DFT results

crystal & space group & functional & remark & net magnetization [μ_B/atom] \\
\hline
MgFe$_2$O$_3$ & C2/m, no. 12 & DFT (PBEsol) & not the ground state & 0.00 \\